Simulation summary

r2SCAN meta-GGA predicts that interfacial diffusion of Mg at the Mo(110)/TiN(111) coincidence interface with Ti-terminated TiN (coincidence-site match of 14:13 surface cells, θ = 0.8°, TiN strain 0.2%, -2.7%) (remark: this method missed its lab check; an idealized interface) has a diffusion activation energy along [-111], including any defect formation of 4.17 eV, a diffusion activation energy along [1-12], including any defect formation of 4.17 eV, a change in diffusion activation energy from bulk to boundary (direction of lowest activation energy) of -0.15 eV and a segregation-corrected activation energy difference, Qgb + E_seg − Q_bulk (easiest direction) of -0.18 eV.

rev-vdW-DF2 on r²SCAN+rVV10 geometries gives the reaction Si-H + H2S → Si-SH + H2 of one molecule with one Si-H bond in amorphous Si:H at 10 at.% H concentration (cell composition H12Si108) (d(Si–H) = 1.49 Å, site selected for a low-lying TS, Si attacked (1 H + 3 Si), H leaving (bonded to 1 Si)) (remark: barely checked against measurements; a learned potential made the glass; other bonds change too; probably about 0.2 eV too low, to judge by coupled cluster on molecules) an activation barrier ΔE‡ referenced to the molecule's most stable precursor state at the bond of 1.52 eV.